DFT results

| Crystal | Symmetry | Case | Theory | Remark | Result | lab value |
|---|---|---|---|---|---|---|
| tin(IV) oxide | #152 | (0001) slab, film thickness 10.6 Å | r2SCAN meta-GGA | - | EA 5.33 eV | SnO2 (P42/mnm): electron affinity 4.3 eV |
| VTi2C3 | #71 | - | PET-MAD-S 1.6 (machine-learned potential) | - | polycrystalline transverse sound velocity 5.643 km s⁻¹; Debye temperature derived from elastic moduli 868.0 K | - |
| manganous oxide | #166 | neutral Li at an interstitial site, 28 atoms/cell | LAK | doubtful: the moment doesn't fit the electron count, so bands are partly filled on this k-mesh | net μ_spin per cell 0.766 Bohr magnetons; maximum local spin moment 4.427 Bohr magnetons | - |
| WC-type VN | P-6m2 | (11-20) surface, 8.1 Å film | DFT (PBE) | - | density of states within about 0.2 eV of the Fermi energy 0.621 states/eV per atom | - |
| FeB-type titanium monosilicide | #62 | (100) slab, film thickness 6.5 Å | DFT (PBE) | doubtful | density of states within about 0.2 eV of the Fermi energy 0.581 states/eV per atom | - |
| wurtzite aluminium arsenide | - | - | r²SCAN+D3(BJ) | - | computed lowest direct bandgap 2.172 eV | AlAs (F-43m): smallest direct gap 3.0 eV (approximate) |
| GaAlSbBi | #160 | - | DFT (PBE) | - | unit-cell parameter a 4.477 Å; lattice parameter c 21.93 Å; crystallographic density Dx 5.596 g/cm3; mean nearest-neighbor separation 2.722 Å; shortest interatomic distance 2.703 Å | - |
| TiHf2N3 | #12 | (100) slab, film thickness 13.2 Å | r2SCAN meta-GGA | doubtful | density of states within about 0.2 eV of the Fermi energy 0.361 states/eV per atom | - |